Simulation summary

r²SCAN+rVV10 shifted to the HSE06 gap run on C30H30Er2N2O16 in P-1, #2 finished: n (λ = 589 nm, E at 42° to c) = 1.73, refractive index n for 589 nm light polarised nearly normal to the b–c plane = 1.76, index of refraction at 15° to the b-axis for a wavelength of 589 nm = 1.79
r²SCAN run on Ag2SmSi2 in I4/mmm, #139 finished: Vzz(Ag) = -3.80 ×10²¹ V/m², asymmetry parameter η of the Ag EFG tensor = 0.00, Vzz(Si) = 0.71 ×10²¹ V/m², asymmetry parameter η of the Si EFG tensor = 0.00
r²SCAN shifted to the HSE06 gap run on K3HSe2O8 in C2/c, #15 finished: n∞ = 1.61, high-frequency relative permittivity = 2.59, n at 589 nm = 1.62, birefringence Δn at long wavelengths = 0.055, Δn at 589 nm = 0.057, V-number = 59
r²SCAN+U+rVV10 shifted to the HSE06 gap run on NiCu3Cl8 in C2/m, #12 finished: n∞ = 2.00, high-frequency relative permittivity = 4.02, n at 589 nm = 2.13, birefringence Δn at long wavelengths = 0.268, Δn at 589 nm = 0.317, E_onset (direct absorption, α = 1/μm) = 2.54 eV